Computed values

When one HF molecule in a-SiO<sub>2</sub> (at one cell's bottleneck, in a ring of 9 Si and 9 O atoms, centred 2.34 Å from the nearest atom of the undisturbed glass, closest contact H to O 1.68 Å) is calculated with r2SCAN on r2SCAN+rVV10 geometries (remark: not checked against measurements; a learned potential made the glass), the activation energy for permeation, from the gas phase to the top of the easiest path through the glass is 0.13 eV and the migration energy E<sub>m</sub> (deepest site to the peak of the lowest-barrier path across the glass) is 0.48 eV.
When one CO molecule in a-GeS<sub>2</sub> (at one cell's bottleneck, centred 2.52 Å from the nearest atom of the undisturbed glass, closest contact C to S 2.91 Å) is calculated with PBE0-D3(BJ) on r2SCAN+rVV10 geometries (remark: not checked against measurements; a learned potential made the glass; one of the path's saddles is unconfirmed, so the barrier may be too low), the activation energy for permeation, from the gas phase to the top of the easiest path through the glass is 0.30 eV and the migration energy E<sub>m</sub> (deepest site to the peak of the lowest-barrier path across the glass) is 0.60 eV.